Calculated properties

| crystal | space group | system | theory | result |
|---|---|---|---|---|
| Ba3GeBr2 | Immm | - | PET-OMat-S (machine-learned potential) | lowest ω_opt(Γ) (< 0 if imaginary) 49.85 cm^-1 |
| CIN | Pmmn | - | r²SCAN+D3(BJ) | computed minimum direct band gap 4.346 eV |
| HgLi2SiSe3Te | P1, no. 1 | P1 ordered phase, 67% dissimilar pairs | DFT-r2SCAN | average volume per atom 26.1 Å³ per atom |
| Ni6FeMn2 | C2/m, no. 12 | - | DFT-r2SCAN | average nearest-neighbor distance at the 12-coordinate Fe site 2.557 angstrom |
| C8O4S2 | Pca2_1, no. 29 | - | DFT (LDA) | computed energy gap 1.34 eV |
| V3Se2Te4 | P3m1 | spins ferromagnetic | r²SCAN+D3(BJ) | electronic DOS in a window of about ±0.2 eV centered on the Fermi energy 0.213 states/eV per atom; spin polarization ratio near the Fermi energy 41.31 %; largest on-site spin moment 1.309 μB |
| Al6CuAgCo2 | P3m1, no. 156 | - | DFT-r2SCAN | unit-cell edge length a 4.075 angstrom; c 10.16 angstrom; density ρ 5.125 g/cm³; mean NN distance 2.398 angstrom; shortest Co–neighbor distance in the first coordination shell 2.335 angstrom; maximum distance from Co to its first-shell neighbors 2.789 angstrom |
| Co6IrMo | P4/mmm, no. 123 | - | LDA (VWN) | magnetization M 0.45 μB/atom |